[MACE-MPA-0+D3(BJ) (machine-learned potential)] CaMg2As2 (P-3m1, No. 164): bulk modulus = 59 GPa
[PBE+U] PbNi2V2O8 (R-3): energy of formation = -1.9 eV per atom